According to GGA-PBEsol, the band of the torsion of OH bonded to Si (mixed with the Si-O stretch of OH bonded to Hf and Si; one mode per cell) at the reacting site after the step O-HfCl2(OH)* + H2O → O-HfCl(OH)2* + HCl (earlier: HfCl4 binds at O-H and loses Cl as HCl, then H2O replaces the grafted group's Cl with OH, releasing HCl) on α-cristobalite SiO2(101) with 4.9 single silanols per nm² (1.6 nm² cell) (remark: not checked against measurements; the product may have lower forms) has an infrared intensity per cell for polarization perpendicular to the surface of 12 km/mol.
According to optB86b-vdW on r2SCAN geometries, a Li dopant on an Ir site in iridium(IV) oxide (IrO₂) (space group P4₂/mnm, no. 136) (rich limits set by the pure elements or spontaneous vacancies, ignoring other compounds) (remark: not checked against measurements) has a solution energy of Li under Ir-rich conditions, relative to bulk Li of -1.67 eV and a solution energy of Li under O-rich conditions, relative to bulk Li of -4.50 eV.
At the transition-state theory on HSE06-D3(BJ)//r2SCAN+rVV10 with a ωB97M-V cluster correction level, the reaction GeCl3* + H* → GeCl2* + HCl(g) (elimination from an adsorbed fragment; the group's Cl leaves with the other site's H, and its Ge atom bonds to that site) at two bonded surface atoms (Ge-GeCl3 and Ge-H) on Si(110) (rest of the surface covered with H) (1.25 nm² cell) (remark: not checked against measurements; the saddle may be that of another motion) shows a log₁₀(k/s⁻¹) for barrier crossing at 400 °C of -1.8, a log₁₀(k/s⁻¹) for barrier crossing at 600 °C of 2.0, a log₁₀(k/s⁻¹) for barrier crossing at 800 °C of 4.4 and a log₁₀(k/s⁻¹) for barrier crossing at 1000 °C of 6.0.
According to rev-vdW-DF2, an ordered monolayer of the alkyne C12H5F17 (R-C≡CH → RCC* + ½ H2, R = 1H,1H,2H,2H-perfluorodecyl) on unmodified rhodium (111) (2.3 molecules per nm², 1 per cell) (remark: this kind of calculation missed its lab check) has a molecular layer thickness, taken as the vertical distance from the uncoated surface's top atom to the layer's top atom, H not counted of 10.3 Å.
According to rev-vdW-DF2, interstitial F in the subsurface of Si-terminated tetragonal WSi₂(112) (the most weakly bound atom of an adsorbed layer of 4.8 F atoms/nm² (4 per cell), with the others left on the surface, most stable site up to 2.15 Å deep) (remark: a host atom moved far off its site) has a F vibrational frequency (lowest of three modes, frozen lattice) of 229 cm-1, a middle of the three vibrational frequencies of F (host atoms fixed) of 297 cm-1 and a highest of the three F normal-mode frequencies in a rigid host of 438 cm-1.
According to r²SCAN, a Ga atom (bonded to 4 O; 1.93 Å from the defect) at an O vacancy with one H 4.3 Å away (charge +1; as H on metal; the missing O was bonded to 2 In and 1 Ga; the metals nearest to the vacant site are Ga at 1.9 Å, In at 2.4 Å, In at 2.9 Å, Zn at 3.3 Å and Zn at 4.0 Å) in low-density a-InGaZnO₄ (ρ = 4.75 g/cm³) (remark: not checked against measurements; a learned potential made the glass; without the cell's charged background, about 0.2 eV higher per unit of positive charge; with the core hole its sign may differ) has a Ga 1s binding energy shift without final-state effects, relative to the Ga average in the defect-free film of 0.12 eV and an initial-state Ga 1s core-level binding energy shift relative to the same atom in the defect-free structure of -0.22 eV.
According to RPBE, substitutional Mn (on Si) at the (131) twin interface in Strukturbericht C54 TiSi₂ (1.37 solute atoms per nm², with a the shortest axis and c the longest) (remark: not checked against measurements) has a most-stable-site segregation energy, bulk TiSi₂ same-site reference, negative when bound of -0.75 eV.
At the r2SCAN+rVV10 level, the band of the symmetric N-C stretch of CH3 bonded to N (one mode per cell) at the reacting site before the step NMe2* → NMe* + CH3* (earlier: NMe2 is adsorbed alone) on Ru(0001) (clean) (1.0 nm² cell) shows a ⟨d⟩ of the stretching bonds of 1.464 Å and a bond-parallel Cartesian force constant k∥ between the two bonded atoms of 18.3 eV/Å².
According to HSE, a Si–O defect pair (Si_C–O_C) in 4H-carborundum (in its lowest form at each charge) (remark: not checked against measurements) has a P_min (q = 0), lowest principal value of the elastic dipole tensor Pij (P > 0 for expansion) of 8.8 eV, an intermediate eigenvalue of the elastic dipole tensor in charge state 0 (positive for lattice expansion) of 24.6 eV and a largest eigenvalue of the defect force-dipole tensor at charge 0 (positive when the defect expands the lattice) of 39.8 eV.
According to r2SCAN with semicore states, an In atom (bonded to 6 O at 2.10 to 2.36 Å) in amorphous In-Ga mixed oxide with a molar In-to-Ga ratio of 3:1 (defect-free, quenched sample 7) (remark: such values missed their lab check, which had only other elements; a learned potential made the glass) has a ¹¹⁵In quadrupolar coupling constant C_Q of -262 MHz.
According to B2GP-PLYP-D3(BJ)//ωB97X-D3(BJ), gaseous Cr(CO)5(N2) (name: pentacarbonyl(dinitrogen)chromium) has a first vertical ionization energy of 9.05 eV.
At the B2GP-PLYP-D3(BJ)//ωB97X-D3(BJ) level, the gas-phase dissociation MnCp(CO)2(CNMe) → Mn(CO)2(CNMe) + Cp (CNMe: methyl isocyanide) (remark: not checked against measurements; the double hybrid and the other functionals disagree; spin-contaminated) shows a bond cleavage energy at 0 K of 6.48 eV.